formula & symmetry & system & functional & remark & hole effective mass (harmonic mean over directions) [mₑ] \\
\hline
anatase HfO2 & - & -1% biaxial strain in the (001) plane & r²SCAN & doubtful & 1.157 \\
Sr2ZrSnO6 & I4/m & - & PBEsol & doubtful & 2.286 \\
Ca3BN3 & P4/mmm, no. 123 & +1.5% uniaxial strain along [100] & LDA & doubtful & 0.604 \\
β-Si3N4 & - & +3% biaxial strain in the (11-20) plane, other dimensions held & LDA & - & 0.989 \\
HfSnSeS3 & - & nanosheet, +1.6% uniaxial strain in its plane, at right angles to a shortest lattice vector, other dimensions held & PBE & doubtful: the gap is so narrow that the bands may be inverted & 0.328 \\
Sr2HfTiO6 & I4/m, no. 87 & - & PBE & doubtful & 1.913 \\
H2ZrTeO6 & R-3, no. 148 & - & PBE & doubtful & 1.135 \\
K3SbCl6 & Fm-3m & - & LDA & - & 1.332 \\